An O atom (bonded to 1 In, 1 Ga and 2 Zn; 3.72 Å from the defect) at interstitial H (charge -1; as a hydroxyl; nearest metals Zn at 2.3 Å, Ga at 2.4 Å, Zn at 2.6 Å, Ga at 2.7 Å and Zn at 2.7 Å) in amorphous InGaZnO4 was studied in LAK on r2SCAN geometries (remark: such values missed their lab check; a learned potential made the glass; the structure isn't a minimum in HSE06; it may ionize in a larger cell; metals trap two of the electrons, and in HSE06 such forms are almost never as stable as charge +1; includes a lasting rearrangement of the glass), where its ¹⁷O C_Q equals 1.86 MHz.
Within G₀W₀@r2SCAN + r2SCAN relaxation energies, Pb on Hf's site in HfO2 (Pca21) (remark: spin-orbit coupling matters here, and is left out; the host's gap may be too narrow; the carriers probably lie mostly on the host's atoms; not converged with the cell's size; not checked against measurements) is found to have a (0/2-) CTL above the VBM of 2.99 eV.
polar orthorhombic (Pca21) Hf0.5Zr0.5O2 with Sc on 6.25% of the cation sites and W on 3.12% of the cation sites (zero external stress, random alloy modelled by one Zr15Hf14Sc2WO64 SQS) was studied in r2SCAN+rVV10, where its ⟨Z*⟩ of Sc equals 4.05 e, its ⟨Z*⟩ of Hf equals 5.27 e, its ⟨Z*⟩ of Zr equals 5.34 e, its ⟨Z*⟩ of W equals 6.69 e and its ⟨Z*⟩ of O equals -2.64 e.
Within r2SCAN+rVV10, H2O adsorbed on a full inhibitor layer of aniline (bound by aniline → C6H6N* + ½ H2; 2.0 per nm²) on clean (0001) facet of Co (simulation cell cross-section 1.47 nm²) (remark: includes a rearrangement of the surface) is found to have a change in surface dipole moment per simulation cell upon adsorption (positive when its positive end faces outward) of -0.22 e Å, a Δφ on adsorption of 0.28 eV, a ZPVE contribution to the adsorption energy of 0.10 eV and a ΔS_ads (harmonic, 250 °C, 1 bar) of -133 J/(mol K).
the gas-phase reaction CoCp(CO)(PEt3) → CoCp(PEt3) + CO was studied in PBE0-D3(BJ) (remark: this method missed its lab check; the functionals disagree widely), where its reaction enthalpy for bond cleavage at 298 K equals 143.9 kJ mol⁻¹ and its entropy change of the reaction at 298 K and 1 bar equals 187 J/(mol K).
Within PBE0-D3(BJ)//ωB97X-D3(BJ), the gas-phase dissociation BCl(NH2) → B(NH2) + Cl (remark: not checked against measurements) is found to have a bond dissociation energy (BDE) at 0 K of 4.02 eV.
Within ωB97M-V//r2SCAN+rVV10 with a CCSD(T) cluster correction, the reaction SiHSiH3(g) + H* → SiH2(SiH3)* (insertion in a surface bond) at a surface Sn atom next to Ge on Ge(001)-2x1:H (periodic surface cell, 2.56 nm²) (remark: not checked against measurements; a structure isn't fully relaxed) is found to have an energy of reaction, from isolated reactants to product of -3.06 eV.
Within CCSD(T)//PBE0-D3(BJ), the gas-phase reaction GeH3(iBu) → GeH2 + isobutane (remark: not checked against measurements) is found to have a ΔrH(298 K) of 132.4 kJ mol⁻¹.